DyTi2Ir2 (I4/mmm, no. 139) was studied in r2SCAN, where its shear modulus equals 35 GPa and its Young's modulus equals 99 GPa.
Within r2SCAN, HfAl4C4 (P-3m1, no. 164) is found to have a shear modulus of 143 GPa and a Young's modulus of 342 GPa.
strontium hexahydroxocuprate(II) (Sr2Cu(OH)6) (P21/c, no. 14) was studied in r2SCAN+rVV10, where its shear modulus equals 36 GPa and its Young's modulus equals 91 GPa.
Within PBEsol, La3Ge (P42/n, no. 86) is found to have a shear modulus of 18 GPa and a Young's modulus of 48 GPa.
Within r2SCAN, CeNiSb (F-43m, no. 216) is found to have a shear modulus of 45 GPa and a Young's modulus of 114 GPa.
Y3NiSn2 (Pnma, no. 62) was studied in r2SCAN, where its shear modulus equals 37 GPa and its Young's modulus equals 95 GPa.
Within r2SCAN+rVV10, Ca2AsI (R-3m, no. 166) is found to have a shear modulus of 23 GPa and a Young's modulus of 57 GPa.
TiMo3Mn2B4 (Amm2, no. 38) was studied in r2SCAN, where its shear modulus equals 185 GPa and its Young's modulus equals 445 GPa.